thermal ALD of MoSi2 on Si-terminated tetragonal MoSi2(112) from Mo((CH3)3CN)2(N(CH3)2)2, then Si2Cl6, then H2 (doses: 10 Pa for 2 s then 100 Pa for 10 s then 100 Pa for 10 s, with 5 s purges) was studied in a mean-field microkinetic model on r2SCAN+rVV10//rev-vdW-DF2 (worse than guessing on published processes) (remark: this model missed its lab check; growth from the precursor alone may be false; the model has no sink for the precursor's carbon, so any that stays limits growth; some by-products' volatility is assumed; saturation is unsure, as dense layers rebuild the surface; no growth of MoSi2, with solid Si3N4 favoured; that may be false, as this functional puts deposition too far uphill; not yet steady), where its net Mo deposition per ALD cycle at 200 °C equals 0.010 atoms/nm², its net Si deposition per ALD cycle at 200 °C equals 0.00 atoms/nm², its net Mo deposition per ALD cycle at 400 °C equals 0.084 atoms/nm² and its net Si deposition per ALD cycle at 400 °C equals 0.045 atoms/nm².
The Zn_Ni defect in cubic nickel monoaluminide (NiAl) in No. 221 (chemical potentials bounded by the elemental phases or spontaneous vacancy formation, competing compounds not considered) was studied in optB86b-vdW on r2SCAN geometries (remark: not checked against measurements), where its E_sol(Zn), Ni-rich, μ_Zn = E_bulk(Zn) equals 1.45 eV and its E_sol(Zn), Al-rich, μ_Zn = E_bulk(Zn) equals 0.38 eV.
Within hybrid DFT (HSE06), the Va_O defect in quartz (silica) in No. 154 (charge -1, spin 1/2, about C1 symmetry, nucleus: O with 2 Si at 1.61 to 1.63 Å, 4.23 Å from the atom with the most spin) (remark: a lower, rearranged state exists) is found to have a smallest-magnitude principal value of the ¹⁷O hyperfine tensor of -4.37 MHz, an oxygen-17 hyperfine interaction tensor eigenvalue with the middle absolute value of -4.46 MHz, a largest-magnitude principal value of the ¹⁷O hyperfine tensor of -6.89 MHz and a core-polarization contribution to the ¹⁷O isotropic hyperfine coupling constant of 0.51 MHz.
Within r2SCAN+rVV10, polar orthorhombic (Pca21) ZrO2 with Ba on 3.12% of the cation sites and compensating vacancies on 1.56% of the O sites ((111) film at 0% biaxial strain, one quasi-random Zr31BaO63 cell, uniform polarization reversal with the polar and spacer layers swapping roles) (remark: this method missed its lab check; real films switch at far lower fields) is found to have an Ec,int from the path's maximum slope, forward direction of 9.8 MV/cm and an intrinsic coercive field from the maximum slope of the switching path, backward of 7.4 MV/cm.
Within DFT (r2SCAN), N hopping between interstitial positions in cubic palladium (Pd) in No. 225 (at the top of the highest barrier on the 3D diffusion pathway, 3 Pd neighboring N) (remark: run without spin, though r2SCAN would give the crystal moments) is found to have a ħω of N (softer of two modes perpendicular to the path, fixed host) of 79 meV and a higher vibrational energy ħω of N perpendicular to the migration path (host atoms fixed) of 80 meV.
Within one-shot HSE06 on r2SCAN+rVV10 orbitals and geometries, an unsupported (110) nanosheet comprising 8 cationic layers of orthorhombic Pca21-Hf0.5Zr0.5O2 (polar c axis, alternating Hf and Zr planes, under +3% biaxial strain, clean surfaces) (remark: not checked against measurements; the k-mesh can miss a band edge) is found to have a χ (bulk CBM, two-surface average) of 1.17 eV.
gaseous BCl2(NH2) (name: aminodichloroborane) was studied in ωB97X-D3(BJ), where its B(center)–Cl(ligand) distance equals 1.764 angstrom, its B-N internuclear distance equals 1.388 angstrom, its Cl–B–Cl valence angle equals 119 ° and its chlorine–boron–nitrogen angle equals 120 °.
Aniline adsorbed on GaN(0001) surface terminated by OH on three quarters of the top Ga and by H2O on the remaining quarter (surface cell area 1.05 nm², p = 10 Pa) was studied in transition-state theory on rev-vdW-DF2//r2SCAN+rVV10 (remark: not checked against measurements; the polar slab has an unscreened field; the slab has a lower form), where its common logarithm of the fraction of sites occupied by the intact molecule at equilibrium at 250 °C, disregarding reactions equals -7.6.
Within rev-vdW-DF2 with HSE06 band edges, the In_Ti defect in tetragonal barium titanate (chemical potentials referenced to the elemental phases) (remark: the perfect host is probably unstable at 0 K; not checked against measurements) is found to have a ΔHf (EF = E_VBM + Eg/2) of 5.68 eV and a thermodynamically stable charge state at EF = E_VBM + Eg/2 of -1 e.
The ligand transfer F* + GaCl3 → Cl* + GaFCl2, which hands Cl to a top Zn atom (originally bonded to 4 F and 1 O) on fluorinated (10-10)-oriented wurtzite ZnO, fluorine areal density 11.9×10¹⁴ cm⁻² (surface unit cell of 1.34 nm²) was studied in RPBE//r2SCAN+rVV10 (remark: r2SCAN+rVV10 missed its lab check on barriers; a higher saddle may lie on the way; a lower path may exist; a surface atom is also pulled from its site; the barrier may be largely the molecule's release from another site; the surface is metastable, as it has a lower form), where its E(TS) − E(adsorbed state) equals -0.07 eV, its apparent activation barrier relative to the separated reactants equals 0.65 eV and its Ea,rev (from the adsorbed products) equals 0.42 eV.
An O atom (bonded to 2 In and 2 Zn; 3.07 Å from the defect) at an O vacancy holding one H (charge +1; as H on metal; the missing O was bonded to 2 Ga and 1 Zn; nearest metals Ga at 1.8 Å, Zn at 2.1 Å, Ga at 2.3 Å, Zn at 2.9 Å and In at 3.2 Å) in a-In–Ga–Zn–O with cation ratio In:Ga:Zn = 2:1:2 was studied in DFT (r2SCAN) (remark: not checked against measurements; a learned potential made the glass; without the cell's charged background, about 0.2 eV higher per unit of positive charge; with the core hole its sign may differ), where its initial-state oxygen 1s core-electron binding energy minus its mean value in the film without defects equals 0.31 eV and its initial-state O 1s core-level binding energy shift relative to the same atom in the defect-free structure equals -0.03 eV.
Within DFT (PBEsol), S substituting for Ti at the metastable form of the coincidence interface of C54 TiSi2(001) with N-terminated TiN(111) (one solute atom per 1.38 nm², matched at 7:19 surface cells, rotated by 4.2°, TiN strained by -3.1% and -3.6%, with a the shortest axis and c the longest) (remark: the same calculation in r2SCAN missed its lab check; an idealized interface, with no sites tried inside the TiN; the clean interface may be only metastable; the fracture surfaces are metastable; the conductor would break within itself first) is found to have a Rice-Wang strengthening energy per solute atom (positive = strengthening, negative = embrittling), solute remaining on the TiSi2 surface of -5.24 eV.